{"formula": "wurtzite ZnO containing 41.7 at.% beryllium relative to total cations", "case": "stress-free, one quasi-random Zn28Be20O48 cell", "xc": "LDA", "remark": "not checked against measurements", "√(C33^D/ρ) [km/s]": 7.69}
{"formula": "wurtzite GaN containing 16.7 at.% lanthanum relative to total cations", "case": "(0001) film at -3% biaxial strain, one quasi-random Ga40La8N48 cell", "xc": "LDA", "remark": "not checked against measurements", "√(C33^D/ρ) [km/s]": 7.02}
{"formula": "magnesium- and silicon-codoped wurtzite AlN, with 16.7% and 16.7% of cation sites occupied, respectively", "case": "stress-free, one quasi-random Al32Mg8Si8N48 cell", "xc": "r²SCAN", "√(C33^D/ρ) [km/s]": 10.73}
{"formula": "wurtzite GaN with Ca on 16.7% of the cation sites and Hf on 16.7% of the cation sites", "case": "(0001) film at 0% biaxial strain, one quasi-random Ga32Ca8Hf8N48 cell", "xc": "LDA", "remark": "not checked against measurements", "√(C33^D/ρ) [km/s]": 6.10}
{"formula": "Si,C-codoped wurtzite AlN with 8.33% of the cation sites occupied by Si and 8.33% of the anion sites by C", "case": "stress-free, one quasi-random Al44Si4C4N44 cell", "xc": "HSE", "√(C33^D/ρ) [km/s]": 11.16}
{"formula": "wurtzite GaN containing 33.3 at.% indium relative to total cations", "case": "(0001) film at 0% biaxial strain, one quasi-random Ga32In16N48 cell", "xc": "GGA-PBEsol", "remark": "not checked against measurements", "√(C33^D/ρ) [km/s]": 7.02}
{"formula": "wurtzite GaN containing 16.7 at.% lutetium relative to total cations", "case": "(0001) film at +1% biaxial strain, one quasi-random Ga40Lu8N48 cell", "xc": "LDA", "remark": "not checked against measurements", "√(C33^D/ρ) [km/s]": 6.52}
{"formula": "wurtzite ZnO containing 16.7 at.% magnesium relative to total cations", "case": "stress-free, one quasi-random Zn40Mg8O48 cell", "xc": "LDA", "remark": "not checked against measurements", "√(C33^D/ρ) [km/s]": 6.72}
{"formula": "wurtzite GaN containing 33.3 at.% scandium relative to total cations", "case": "(0001) film at -3% biaxial strain, one quasi-random Ga32Sc16N48 cell", "xc": "LDA", "remark": "not checked against measurements", "√(C33^D/ρ) [km/s]": 7.67}
{"formula": "wurtzite AlN with O on 6.25% of the anion sites and compensating vacancies on 2.08% of the cation sites", "case": "(0001) film at +1% biaxial strain, Al47N45O3 cell", "xc": "r2SCAN+rVV10", "remark": "not checked against measurements", "√(C33^D/ρ) [km/s]": 10.74}
{"formula": "lithium- and indium-codoped wurtzite ZnO, with 8.33% and 8.33% of cation sites occupied, respectively", "case": "stress-free, one quasi-random Zn40Li4In4O48 cell", "xc": "HSE", "remark": "not checked against measurements", "√(C33^D/ρ) [km/s]": 5.70}
{"formula": "magnesium- and titanium-codoped wurtzite GaN, with 16.7% and 16.7% of cation sites occupied, respectively", "case": "(0001) film at -2% biaxial strain, one quasi-random Ga32Mg8Ti8N48 cell", "xc": "r²SCAN", "remark": "not checked against measurements", "√(C33^D/ρ) [km/s]": 8.02}